First-principles data

vdW-DF2 predicts that V_In^0 (site 3 of 6) in In6AlAs2Sb5 in Cm, No. 8 (supercell size: 42 atoms) (remark: doubtful) has a net μ_spin per cell of 0.361 μB and a maximum atom-resolved spin moment of 0.026 μB. GGA-PBEsol gives V_Hg^0 (next to 2 S and 2 Se) in Hg3SSeTe in Imm2, No. 44 (30-atom cell, μ_i = μ_i(pure element)) (remark: doubtful) a defect formation energy of 1.94 eV. mBEEF predicts that the (100) surface of PtAl3 in Pnma (13.7 Å film) has an E_vac − E_F of 4.46 eV. GGA-PBEsol gives Sc2MnRh3 (100) in Cmmm, No. 65 (6.5 Å thick) a total magnetic moment per atom of 0.72 μB/atom. GGA-PBEsol gives V_Bi^0 in Ca2BiAs in P4/mmm, No. 123 (supercell size: 32 atoms) a D(E) averaged from about 0.4 eV below to about 0.4 eV above E_F of 0.432 states/eV per atom. LDA gives the (010) surface of GaAl4As2Sb3 in Cm (6.3 Å film) an electron affinity χ of 4.90 eV. r2SCAN+SOC gives V_Pd^0 (site 3 of 4) in Hf2Pd9Bi in P4/mmm, No. 123 (24-atom cell, μ_i = μ_i(pure element)) (remark: doubtful: it includes the strain energy of another functional's geometry) a defect formation energy of 2.25 eV. r2SCAN+SOC predicts that HfCu2Al in P63/mmc, No. 194 (remark: doubtful: it includes the strain energy of another functional's geometry) has a ΔE_f of -0.36 eV per atom. TM predicts that La substituting for Ca in BaCaMg in C2/m (1 in 12) has a D(E) averaged from about 0.4 eV below to about 0.4 eV above E_F of 1.290 states/eV per atom. LDA predicts that NiAg2Cu5 in Pmmm, No. 47 has a D(E) averaged from about 0.4 eV below to about 0.4 eV above E_F of 0.448 states/eV per atom. HSE gives O_i^0 in AlB2-type UB2 (36-atom simulation cell, U-rich chemical potentials) (remark: doubtful: it includes the strain energy of another functional's geometry) a defect formation energy of 0.10 eV. HSE predicts that Ta12Sn3Au in Fm-3 has a ΔE_f of -0.09 eV per atom. GGA-PBEsol predicts that Cd3SnPb2As3Sb3 in Cm, No. 8 has a calculated bandgap energy of 0.00 eV. r²SCAN predicts that N_B (7-fold site) in NiB4 in R-3m, No. 166 (1/52 substitution) has a substitution energy E_sub of 1.27 eV. HSE predicts that Rh_Al in chalcopyrite AgAlSe2 (1/8 substitution) (remark: doubtful) has a calculated largest gap near E_F of 0.729 eV. When undoped AgAlSe2 (chalcopyrite, I-42d) is measured, the band gap is 2.55 eV. vdW-DF-C09 gives Rh4NiSi2 in R-3m, No. 166 a calculated bandgap energy of 0.00 eV.